In the lab, unstrained Fe3O4 (Fd-3m) shows an ordered moment of 3.7 μB (powder, for Fe, 298 K, B (octahedral) site, room temperature uncertain). With HSE06, we obtain for magnetite (Fe3O4) (space group Fd-3m) (+2% uniaxial strain along [110]) a largest on-site spin moment of 4.036 μ_B.
With PBEsol, we obtain for monoclinic CrRh<sub>2</sub>Se<sub>4</sub> (space group C2/m) (moments aligned in the same direction) a largest on-site spin moment of 2.564 μ_B, a N(E) within ~0.4 eV of E<sub>F</sub> of 0.595 states/eV per atom and a near-E<sub>F</sub> spin polarization of 6.89 %.
Calculations on tetragonal MnBeZn<sub>2</sub>S<sub>4</sub> (space group I-42m) with PBEsol yield a largest on-site spin moment of 4.074 μ_B and a median photon energy hν for optical transitions of 6.037 eV.
Calculations on trigonal TlNiAlF<sub>6</sub> (space group P312) with TPSS yield a largest on-site spin moment of 1.705 μ_B.
Calculations on NaLi2MoO4 (space group I-4) with PBEsol yield a largest on-site spin moment of 0.651 μ_B, a median photon energy hν for optical transitions of 6.245 eV and a ΔE vs. I-42m order of 18.89 meV atom⁻¹.
Calculations on orthorhombic CrFCl<sub>2</sub> (space group Immm) ((001)-plane biaxial strain: +2%) with rev-vdW-DF2 yield a largest on-site spin moment of 2.839 μ_B, a total energy per atom referenced to zero strain of 6.984 meV atom⁻¹ and a direction-averaged in-plane stress σ<sub>ip</sub> (positive for tension) of 3.113 GPa.
With PBEsol, we obtain for monoclinic YV<sub>2</sub>O<sub>6</sub> (space group C2/m) a largest on-site spin moment of 0.495 μ_B.
Calculations on rhombohedral Cr<sub>3</sub>Zn<sub>3</sub>O<sub>8</sub> (space group R-3m) (fixed Mo<sub>3</sub>Zn<sub>3</sub>O<sub>8</sub> cell) with HSE06 yield a largest on-site spin moment of 2.701 μ_B.
Calculations on rhombohedral CoSnO<sub>3</sub> (space group R-3) (uniaxially strained by -3% along [0001]) with TPSS yield a largest on-site spin moment of 2.620 μ_B.
Calculations on cubic Cs<sub>2</sub>KMoCl<sub>6</sub> (space group Fm-3m) with r2SCAN yield a largest on-site spin moment of 2.496 μ_B, a Hill-averaged Poisson ratio of 0.290, a speed of sound (longitudinal, polycrystalline) of 3.306 km s⁻¹, a transverse elastic wave velocity in the polycrystal of 1.799 km s⁻¹ and a Debye temperature from elastic constants of 188.6 K.
Calculations on tetragonal CrV<sub>2</sub>CN<sub>2</sub> (space group I4/mmm) (fixed CrNb<sub>2</sub>CN<sub>2</sub> cell) with HSE06 (remark: doubtful) yield a largest on-site spin moment of 2.786 μ_B.
With HSE06+D3(BJ), we obtain for monoclinic C<sub>14</sub>H<sub>20</sub>CuF<sub>12</sub>N<sub>2</sub>O<sub>2</sub> (space group P2/c) a largest on-site spin moment of 0.698 μ_B.
Calculations on monoclinic CrGaSe<sub>3</sub> (space group P2<sub>1</sub>/m) (ferromagnetic) with rev-vdW-DF2 yield a largest on-site spin moment of 2.933 μ_B.
With r2SCAN, we obtain for trigonal Cs<sub>2</sub>LiCrH<sub>6</sub> (space group P-3m1) ((10-10)-layered antiferromagnetic order) a largest on-site spin moment of 3.013 μ_B and a ΔE vs. ferromagnetic start of 0.02 meV per Cr atom.
With PBEsol, we obtain for trigonal BaBe<sub>2</sub>NiB<sub>2</sub>O<sub>6</sub>F<sub>2</sub> (space group P-3) a largest on-site spin moment of 1.592 μ_B.
With PBEsol, we obtain for Nd2CN2O2 (space group P-3m1) a largest on-site spin moment of 2.831 μ_B.